Simulation summary

Cu2CdZnO4 [Pm] | SevenNet-l3i5 (machine-learned potential) | ΔEf: -0.75 eV/atom
rhombohedral ordered Ga0.25Sc0.25Al0.5N [R-3m] | DFT-PBEsol | calculated Eg: 1.19 eV
tetragonal Ag2PdSn [P4/nmm] | PET-OMat-S (machine-learned potential) | C44: 34.91 GPa
rhombohedral ordered Sr0.5Ca0.5 [R-3m] | DFT (LDA) | mean density of states in a window of roughly ±0.2 eV centred on EF: 1.263 states/eV per atom | mean Fermi velocity ⟨vF⟩: 2.657 10⁵ m/s
HfNbCrN3 [P3m1] | SevenNet-l3i5 (machine-learned potential) | minimum optical phonon frequency ω_min at the Γ point (imaginary modes negative): 84.22 cm-1
SnSi3 [Fmm2], +1.5% biaxial strain in the (010) plane | GFN1-xTB (tight binding) (remark: without LO-TO splitting) | highest-frequency Γ mode without LO–TO splitting: 458 cm-1
GeSi3O8 [C2/m], +2.25% biaxial strain in the (010) plane | DFT-PBE | distance from germanium to the furthest atom in its first coordination sphere: 1.984 Å
Bi2Se2Te, ultrathin sheet, +0.75% biaxial strain in its plane | DFT-PBE | nearest-neighbor distance averaged over all atoms: 2.975 Å | height difference Δz between the highest and lowest atoms: 7.250 Å | shortest Te–neighbor distance in the first coordination shell: 3.272 Å | distance from tellurium to the furthest atom in its first coordination sphere: 3.272 Å